Within DFT-r2SCAN, a Ga atom (bonded to 4 O; 3.31 Å from the defect) at interstitial H (charge -1; as H on metal; nearest metals Ga at 1.5 Å, Zn at 1.7 Å, Ga at 2.9 Å, Ga at 3.3 Å and Ga at 3.4 Å) in amorphous In-Ga-Zn-O (In:Ga:Zn = 1:4:1) (remark: not checked against measurements; a learned potential made the glass; usually not the lowest form at this charge; without the cell's charged background, about 0.2 eV higher per unit of positive charge; with the core hole its sign may differ) is found to have a Ga 1s binding energy shift without final-state effects, relative to the Ga average in the defect-free film of -0.34 eV and a ΔEB(Ga 1s, initial state) with respect to the same site in the defect-free cell of -0.07 eV.

Within DFT (LDA), a 5-layer stack of MoS2 in AbA BcB AbA BcB CaC stacking (sites lettered from the bottom, anions in capitals) (remark: not checked against measurements) is found to have an average electrostatic potential at the atoms of layer 2 relative to those of layer 1 (layers numbered from the bottom) of -66.5 mV, an average electrostatic potential at the atoms of layer 3 relative to those of layer 2 (layers numbered from the bottom) of 78.3 mV, an average electrostatic potential at the atoms of layer 4 relative to those of layer 3 (layers numbered from the bottom) of -80.8 mV and an average electrostatic potential at the atoms of layer 5 relative to those of layer 4 (layers numbered from the bottom) of -96.4 mV.

An O atom (bonded to 3 In; 3.10 Å from the defect) at interstitial H (charge -1; as H on metal; nearest metals In at 1.9 Å, In at 2.1 Å, In at 3.6 Å, In at 3.7 Å and In at 3.8 Å) in amorphous In-Zn oxide (In:Zn = 2:1) was studied in DFT-r2SCAN (remark: not checked against measurements; a learned potential made the glass; usually not the lowest form at this charge; without the cell's charged background, about 0.2 eV higher per unit of positive charge; with the core hole its sign may differ), where its O 1s binding energy shift without final-state effects, relative to the O average in the defect-free film equals -0.27 eV and its ΔEB(O 1s, initial state) with respect to the same site in the defect-free cell equals -0.07 eV.

As on Si's site next to C on Si's site in diamond cubic Si (Fd-3m) (charge -1, atom: C with 3 Si at 1.87 to 1.88 Å, part of the defect) was studied in HSE06 ΔSCF on r²SCAN geometries (remark: such values missed their lab check; one k-point can split like atoms by about 0.3 eV), where its C 1s core-level shift with respect to C_Si in the 0 charge state equals -2.32 eV.

Within DFT-HSE06, the O-site N dopant in amorphous InGaZnO (In/Ga/Zn = 2/3/1) (mean over 4 sites with 2 In + 2 Ga around the replaced O) (remark: a learned potential made the glass; not checked against measurements, and a related check on crystals missed; a single hole may be bound too weakly) is found to have a (+/0) CTL below the CBM of 0.78 eV and a (+/0) CTL above the VBM of 1.84 eV.

Within B3LYP-D4/C-PCM, the fourth transition state in the aqueous oxidation of the Ge-Ge bond of GeF3-GeH3 (a cluster model of germanium) by HO2⁻ (3 further explicit waters, etchant at 1 mol/L, multistep oxidation; at this point: 2 H transfers) is found to have an internuclear distance of the scissile Ge–Ge bond to the leaving group of 2.441 Å and an imaginary frequency (absolute value) of 879 cm⁻¹.

AlN (P6_3mc, No. 186) (wurtzite structure, in hydrostatic tension) was studied in DFT-r2SCAN, where its dilatation (V − V0)/V0 at mean linear strain εm = 12% equals 40.5 %, its dilatation (V − V0)/V0 at mean linear strain εm = 13% equals 44.3 %, its dilatation (V − V0)/V0 at mean linear strain εm = 13.5% equals 46.2 % and its dilatation (V − V0)/V0 at mean linear strain εm = 13.8% equals 47.1 %.

Within rev-vdW-DF2, Ti_Al in CoAl(110) (Al/Co-terminated, site depth 4.1 Å) (remark: this method missed its lab check on pure metals) is found to have a substitutional energy of Ti at the Al site (μ_Ti and μ_Al from the pure solids) of -0.07 eV.

A Zn atom (bonded to 4 O at 1.95 to 2.07 Å) in amorphous In-Ga-Zn-O (In:Ga:Zn = 3:1:1) (defect-free, quenched sample 3) was studied in LAK on r²SCAN geometries (remark: such values missed their lab check; a learned potential made the glass), where its ⁶⁷Zn NMR quadrupolar coupling parameter C_Q equals 17.3 MHz.

Ga-doped Si3Ge (P-4m2, 1.5×10²¹ cm⁻³, 4.17% of Si sites substituted) (ordered alloy, periodic array of neutral dopants, site beside 2 Si and 2 Ge, at the undoped r2SCAN lattice, site symmetry mm2, no spin-orbit coupling) was studied in LAK on r²SCAN geometries (remark: not checked against measurements; another form is close in energy, and other methods may prefer it), where its VBM shift upon doping, with host-core alignment equals 0.221 eV, its unfolded spectral weight of the valence band maximum equals 93 %, its fraction of the valence band edge state on gallium equals 7.1 %, its ΔEC on doping (host-core aligned) equals 0.113 eV, its retained spectral weight at the conduction band minimum (CBM) equals 98 % and its fraction of the conduction band edge state on gallium equals 2.4 %.

An O atom (bonded to 1 In and 3 Zn at 1.98 to 2.15 Å) in amorphous In-Zn oxide (In:Zn = 1:2) (defect-free, quenched sample 2) was studied in r²SCAN with semicore states (remark: such values missed their lab check; a learned potential made the glass), where its ¹⁷O QCC (C_Q) equals 3.09 MHz.

Within r²SCAN+rVV10, the reaction O-H* + B2H6 → O-BH2* + BH3* + H2 (with further changes of bonds) on a-SiO2 slab with 4.1 surface OH per nm² (1.45 nm² cell) (remark: not checked against measurements; one patch of a glass that a learned potential made; other bonds change too; the slab has a lower form) is found to have a reaction energy with the products still adsorbed, referenced to the separated reactants of -0.08 eV, a reaction energy including product desorption, relative to the separated reactants of 0.11 eV and an E_des of the gaseous product of 0.18 eV.

Lu2Zn17 (R-3m, No. 166) (r2SCAN structure) was studied in r²SCAN + Boltzmann transport with a constant mean free path (remark: this method missed its lab check; the mean Hall coefficient's sign depends on the scattering that is assumed; the bands' parts of the mean Hall coefficient nearly cancel, so unequal scattering could change even its sign), where its ordinary Hall coefficient R0 at 295 K in a weak field parallel to a (negative for electron-like carriers) equals 1.09 ×10⁻¹⁰ m³/C, its low-field ordinary Hall coefficient RH at 295 K for B ∥ c equals 3.16 ×10⁻¹⁰ m³/C and its ordinary Hall coefficient R0 in the weak-field limit at 295 K, averaged over directions (negative for electron-like carriers) equals 1.78 ×10⁻¹⁰ m³/C.

AlMe2Cl adsorbed on fluorinated hexagonal La2O3(0001), with 15.0 F per nm² (coverage 0.83 per nm², intact) was studied in RPBE-D3//r²SCAN+rVV10 (remark: not checked against measurements; one of several forms of this termination; the surface is metastable, as it has a lower form), where its E_ads (vs. ½ [AlMe2Cl]2) equals -0.72 eV.

MoO2Br2 adsorbed on Co (0001), bare (0.84 nm² cell, gas at 10 Pa) was studied in transition-state theory on r²SCAN+rVV10 (remark: the adsorbed molecule has a nearly broken bond), where its log10 θ_mol,eq (fractional, non-reactive) at 250 °C equals 0.0.

the gas-phase dissociative ionization e⁻ + nPrNH2 → C2H5⁺ + CH2NH2 + 2 e⁻ (parent molecule: propylamine) was studied in CCSD(T)//ωB97X-D3(BJ), where its thermochemical threshold at 0 K equals 11.54 eV.